Q: What does harmonic transition-state theory on r2SCAN+rVV10//rev-vdW-DF2 give for the reaction MoH2Cp2* → MoHCp2* + H* on Mo(110) precovered with 10.3 CO per nm² (1.75 nm² cell) (remark: the same calculation in rev-vdW-DF2 missed its lab check on clean surfaces' barriers; an adsorbate's ring lies on the surface, and has nearly left its metal; an adsorbed state may be short-lived; may be too fast, as any rise to the separated fragments isn't counted)?
A: The lg(k_fwd/s⁻¹) at 200 °C is 1.9, the lg(k_fwd/s⁻¹) at 300 °C is 3.7 and the lg(k_fwd/s⁻¹) at 400 °C is 5.0.

Q: What does harmonic transition-state theory on r2SCAN+rVV10//rev-vdW-DF2 give for the bond scission of adsorbed CF3CO that gives CCF3* and O* on iridium (100) (remark: the same calculation in rev-vdW-DF2 missed its lab check on barriers)?
A: The lg(k_fwd/s⁻¹) at 200 °C is 6.1, the lg(k_fwd/s⁻¹) at 300 °C is 7.3, the lg(k_fwd/s⁻¹) at 400 °C is 8.2 and the 300 °C reverse rate constant per site at unit coverages, log10(k/s⁻¹) is 3.9.

Q: What does harmonic transition-state theory on optB88-vdW//rev-vdW-DF2 give for the reaction N2H4* → 2 NH2* on Ru(0001) precovered with 1.3 dmpd per nm² (1.59 nm² cell, dmpd: 2,4-dimethylpentadienyl) (remark: the same calculation in rev-vdW-DF2 missed its lab check on clean surfaces' barriers)?
A: The lg(k_fwd/s⁻¹) at 200 °C is 11.5, the lg(k_fwd/s⁻¹) at 300 °C is 11.9, the lg(k_fwd/s⁻¹) at 400 °C is 12.1 and the 300 °C reverse rate constant per site at unit coverages, log10(k/s⁻¹) is -4.0.

Q: What does harmonic transition-state theory on optB88-vdW//rev-vdW-DF2 give for the elementary step CH3OH* → CH3* + OH* on the Rh(211) surface precovered by acetylacetonate (1.7 per nm²) (1.78 nm² cell, acac: acetylacetonate) (remark: the same calculation in rev-vdW-DF2 missed its lab check on clean surfaces' barriers)?
A: The lg(k_fwd/s⁻¹) at 200 °C is -3.4, the lg(k_fwd/s⁻¹) at 300 °C is -0.6, the lg(k_fwd/s⁻¹) at 400 °C is 1.5, the 300 °C reverse rate constant per site at unit coverages, log10(k/s⁻¹) is -6.6 and the log10(sr) at 300 °C, with sr the reactive sticking coefficient without blocking by the layer is -8.0.